Calculated properties

MoSn$_{5}$ (I4/mcm)
functional: HSEsol
calculated band gap: 0.00 eV

PdNi2Sn (P4/mmm)
functional: optPBE-vdW
remark: doubtful: the average over energy may be far from the value at the Fermi level itself, and can even change the other way
DOS near E$_{F}$ (about ±0.4 eV): 0.765 states/eV per atom

RuCuAl$_{4}$, (100)-cut slab, about 12 Å thick, with In for the outermost Al
functional: TM
remark: doubtful
DOS near E$_{F}$ (about ±0.2 eV): 0.441 states/eV per atom

SrNiGa$_{3}$ (I4mm), neutral Ga vacancy defect (Vac$_{\mathrm{Ga}}$) (5-fold site), 25-atom cell
functional: r²SCAN+rVV10
DOS near E$_{F}$ (about ±0.4 eV): 0.499 states/eV per atom

BaNi$_{3}$ (P6$_{3}$/mmc)
functional: PET-OMat-S (machine-learned potential)
volume: 19.7 Å3/atom

Ag8As (I4/mmm)
functional: r²SCAN+SOC
DOS near E$_{F}$ (about ±0.2 eV): 0.273 states/eV per atom

CaTlSbCl6 (P312)
functional: PBEsol
average electron effective mass: 1.19 mₑ

GaAlAsSb (R3m), (11-20) surface, 10.4 Å film
functional: r2SCAN
ionization potential: 5.08 eV

MgRh$_{4}$Ge$_{6}$ (I$\bar{4}$2m), neutral Ge vacancy defect (Vac$_{\mathrm{Ge}}$) (site 2 of 2), 33-atom cell
functional: HSE06
DOS near E$_{F}$ (about ±0.4 eV): 0.216 states/eV per atom

(11$\bar{2}$0)-oriented SrCaAu$_{2}$Zn$_{2}$ surface (P$\bar{3}$m1), 6.8 Å film
functional: LDA
workfunction: 2.75 eV

Al$_{5}$GaAsP$_{5}$ (R3)
functional: PBEsol
strong optical absorption onset E$_{onset}$ at 10 μm⁻¹: 2.954 eV
spectral reflectance at 589 nm: 31.19 %
real refractive index (589 nm): 3.530
k (589 nm): 0.007
real refractive index (193 nm): 1.215
k (193 nm): 2.716

RbSe$_{3}$ (P$\bar{1}$)
functional: PET-OMat-S (machine-learned potential)
volume: 35.6 Å3/atom

BaSr$_{3}$SeTe$_{3}$ (Amm2)
functional: r2SCAN
density: 4.765 g/cc
mean nearest-neighbour distance: 3.290 angstrom
unit-cell parameter a: 4.724 angstrom
lattice constant b: 13.43 angstrom
c-axis length: 9.467 angstrom
mean interatomic distance between barium and its 6 nearest neighbouring atoms: 3.407 angstrom

kesterite-type Cu$_{2}$ZnGeTe$_{4}$, Cr-on-Cu substitution (Cr$_{\mathrm{Cu}}$) (site 2 of 2), 1 in 8
functional: r2SCAN
remark: doubtful: the moment doesn't fit the electron count, so bands are partly filled on this k-mesh
total magnetic moment per cell: 4.749 μB
largest on-site spin moment: 4.004 μB

(001)-oriented Tl$_{2}$HgSiTe$_{4}$ surface (I$\bar{4}$2m), 17.5 Å film
functional: LDA
calculated band gap: 0.00 eV

ordered PuAs$_{0.75}$P$_{0.25}$ (Pm$\bar{3}$m)
functional: HSE06
DOS near E$_{F}$ (about ±0.4 eV): 0.813 states/eV per atom
DOS spin polarization near E$_{F}$: 94.22 %
largest on-site spin moment: 4.834 μB